DFT results

Q: What does r²SCAN shifted to the HSE06 gap give for Sr2FrAtO6 (space group No. 146)?
A: The refractive index at 589 nm (across c) is 1.93 and the refractive index at 589 nm (along c) is 1.92.

Task: estimate the r²SCAN shifted to the HSE06 gap result for cadmium sulphite-II.
Answer: refractive index at 589 nm (at 4° from c) 1.76, refractive index at 589 nm (along b) 1.77 and refractive index at 589 nm (nearly perpendicular to the bc plane) 1.81

Task: estimate the r²SCAN+rVV10 shifted to the HSE06 gap result for CuLaCaSe3 (space group No. 63).
Answer: refractive index at 589 nm (along a) 2.87, refractive index at 589 nm (along b) 2.86 and refractive index at 589 nm (along c) 2.88

Task: estimate the r²SCAN shifted to the HSE06 gap result for Hf2CaTeO8 (space group No. 65).
Answer: refractive index at 589 nm (along a) 1.95, refractive index at 589 nm (along b) 1.93 and refractive index at 589 nm (along c) 2.02

Q: What does r²SCAN shifted to the HSE06 gap give for Cs2IrTe3O12 (space group C2/m)?
A: The refractive index at 589 nm (along b) is 1.97, the refractive index at 589 nm (at 22° from a) is 2.05 and the refractive index at 589 nm (at 13° from c) is 2.24.

Task: estimate the r²SCAN+U shifted to the HSE06 gap result for PaCr2CuO8 (space group No. 119).
Answer: refractive index at 589 nm (across c) 3.64 and refractive index at 589 nm (along c) 3.14

Task: estimate the r²SCAN+rVV10 shifted to the HSE06 gap result for C13H19AlCl2N2 (space group No. 15).
Answer: refractive index at 589 nm (nearly perpendicular to the bc plane) 1.60, refractive index at 589 nm (at 4° from c) 1.69 and refractive index at 589 nm (along b) 1.72

Q: What does r²SCAN shifted to the HSE06 gap give for ZrLa3K3O8 (space group No. 166)?
A: The refractive index at 589 nm (across c) is 1.90 and the refractive index at 589 nm (along c) is 1.77.

Task: estimate the r²SCAN shifted to the HSE06 gap+SOC result for AlBi3Te6 (space group No. 36).
Answer: refractive index at 589 nm (along a) 3.32, refractive index at 589 nm (along b) 3.49 and refractive index at 589 nm (along c) 3.48

Q: What does r²SCAN+rVV10 shifted to the HSE06 gap give for C5H11IN2OS (space group No. 2)?
A: The refractive index at 589 nm (at 34° from c) is 1.65, the refractive index at 589 nm (at 49° from b) is 1.87 and the refractive index at 589 nm (at 32° from a) is 1.90.

Q: What does r²SCAN shifted to the HSE06 gap give for RbC3O3N7 (space group Pca21)?
A: The refractive index at 589 nm (along a) is 1.80, the refractive index at 589 nm (along b) is 1.85 and the refractive index at 589 nm (along c) is 1.70.

Q: What does r²SCAN+rVV10 shifted to the HSE06 gap give for C12H10ClN3O4 (space group No. 2)?
A: The refractive index at 589 nm (at 41° from a) is 1.67, the refractive index at 589 nm (at 20° from b) is 1.96 and the refractive index at 589 nm (at 27° from c) is 2.08.

Task: estimate the r²SCAN shifted to the HSE06 gap result for PuKF4 (space group No. 123).
Answer: refractive index at 589 nm (across c) 1.53 and refractive index at 589 nm (along c) 1.49

Task: estimate the r²SCAN shifted to the HSE06 gap result for CuCe2LaN4 (space group No. 63).
Answer: refractive index at 589 nm (along a) 4.16, refractive index at 589 nm (along b) 4.00 and refractive index at 589 nm (along c) 4.13

Q: What does r²SCAN+rVV10 shifted to the HSE06 gap give for SiAsS3 (space group No. 12)?
A: The refractive index at 589 nm (at 18° from a) is 2.78, the refractive index at 589 nm (at 24° from c) is 3.38 and the refractive index at 589 nm (along b) is 3.47.

Task: estimate the r²SCAN+U+rVV10 shifted to the HSE06 gap result for InMnTlBr4 (space group No. 11).
Answer: refractive index at 589 nm (along b) 2.14, refractive index at 589 nm (nearly perpendicular to the bc plane) 2.19 and refractive index at 589 nm (at 4° from c) 2.26

Task: estimate the r²SCAN+rVV10 shifted to the HSE06 gap result for NpPbLi2Cl8 (space group No. 2).
Answer: refractive index at 589 nm (at 35° from b) 1.80, refractive index at 589 nm (at 44° from c) 1.88 and refractive index at 589 nm (at 47° from c) 1.89

Q: What does r²SCAN shifted to the HSE06 gap+SOC give for Bi2AuRb2Cs3 (space group No. 166)?
A: The refractive index at 589 nm (across c) is 3.06 and the refractive index at 589 nm (along c) is 4.05.

Task: estimate the r²SCAN+U shifted to the HSE06 gap result for ReNiBaO6 (space group No. 5).
Answer: refractive index at 589 nm (at 21° from c) 2.18, refractive index at 589 nm (at 23° from a) 2.46 and refractive index at 589 nm (along b) 2.48

Q: What does r²SCAN shifted to the HSE06 gap give for YCaO2Cl (space group No. 12)?
A: The refractive index at 589 nm (at 28° from c) is 1.79, the refractive index at 589 nm (at 19° from a) is 1.82 and the refractive index at 589 nm (along b) is 1.82.

Task: estimate the r²SCAN shifted to the HSE06 gap result for TiNpCdO6 (space group No. 163).
Answer: refractive index at 589 nm (across c) 2.37 and refractive index at 589 nm (along c) 2.08

Q: What does r²SCAN+U shifted to the HSE06 gap give for Co3Hg2CeF12 (space group No. 12)?
A: The refractive index at 589 nm (at 4° from c) is 1.55, the refractive index at 589 nm (at 3° from b) is 1.71 and the refractive index at 589 nm (nearly perpendicular to the bc plane) is 2.37.

Task: estimate the r²SCAN+rVV10 shifted to the HSE06 gap result for C8H6Br2O2 (space group No. 14).
Answer: refractive index at 589 nm (nearly perpendicular to the bc plane) 1.73, refractive index at 589 nm (along b) 1.94 and refractive index at 589 nm (at 3° from c) 1.98

Q: What does r²SCAN shifted to the HSE06 gap give for K2NaCoC6N6 (space group No. 14)?
A: The refractive index at 589 nm (along b) is 1.62, the refractive index at 589 nm (at 10° from c) is 1.62 and the refractive index at 589 nm (nearly perpendicular to the bc plane) is 1.64.